Computed values

[r2SCAN meta-GGA] (010)-oriented Sn3SeTe2 surface (C2/m, monoclinic), 19.7 Å film: E_surf = 0.3 J m⁻²
[DFT-LDA] (100)-oriented NbW surface (Cmmm, orthorhombic), 6.4 Å film: E_surf = 3.9 J m⁻²
[WC] delta-Al3Ni2 (P-3m1), (0001) surface, 19.6 Å film (remark: doubtful: it includes the strain energy of another functional's geometry): E_surf = 1.8 J m⁻²
[DFT (PBE)] (100)-oriented ZnSrPF surface (P4/nmm, tetragonal), 6.1 Å film: E_surf = 0.7 J m⁻²
[r2SCAN meta-GGA] Ti5VC6 (C2/m), (010) surface, 13.6 Å film (remark: doubtful: it includes the strain energy of another functional's geometry): E_surf = 3.8 J m⁻²
[DFT (PBE)] In2GaAlAs4 (Cm), (010) surface, 8.4 Å film: E_surf = 0.5 J m⁻²
[revPBE] (11-20)-oriented AlGa2AsSb2 surface (P3m1, trigonal), 4.3 Å film (remark: doubtful: it includes the strain energy of another functional's geometry): E_surf = 0.3 J m⁻²
[DFT-LDA] (010)-oriented Fe3Mn surface (C2/m, monoclinic), 6.0 Å film (remark: doubtful): E_surf = 3.8 J m⁻²
[PET-MAD-S 1.6 (machine-learned potential)] (100)-oriented NbSiAs surface (P4/nmm, tetragonal), 5.3 Å film: E_surf = 2.1 J m⁻²
[PET-OMAD-S (machine-learned potential)] (11-20)-oriented hexagonal close-packed Al surface, 15.8 Å film: E_surf = 1.1 J m⁻² [experiment: Al (Fm-3m): mean surface energy 0.98 J/m²]
[r2SCAN meta-GGA] AlN (F-43m), (110) surface, 4.6 Å film (remark: doubtful: it includes the strain energy of another functional's geometry): E_surf = 2.6 J m⁻²
[DFT (PBEsol)] (001)-oriented PdTe2 surface (Pa-3, cubic), 6.6 Å film: E_surf = 0.3 J m⁻²
[DFT (PBE)] (001)-oriented β-FeB surface, 7.9 Å film (remark: doubtful: it includes the strain energy of another functional's geometry): E_surf = 2.8 J m⁻²
[DFT (PBE)] HgZnSeTe (R3m), (11-20) surface, 8.5 Å film (remark: doubtful: it includes the strain energy of another functional's geometry): E_surf = 0.1 J m⁻²
[DFT (PBE)] MgCdZnO3 (P3m1), (11-20) surface, 9.4 Å film: E_surf = 1.2 J m⁻²
[DFT (PBE)] (100)-oriented CuSe2 surface (Pnnm, orthorhombic), 5.1 Å film: E_surf = 0.3 J m⁻²